Simulation summary

## alpha-cristobalite SiO2 (101) surface carrying 4.9 × 10¹⁴ single silanols/cm², band of the O-H stretch of OH bonded to Si (one mode per cell) at the reacting site before the step O-SiMe3* + ZrCl4 → O-ZrCl3* + SiMe3Cl (earlier: SiMe3(NMe2) binds at O-H and loses NMe2 as HNMe2), 1.6 nm² cell
r²SCAN+rVV10 results
mean length of the stretching bonds: 0.963 Å
Cartesian force constant between the bond's two atoms (along the bond): 48.9 eV/Å²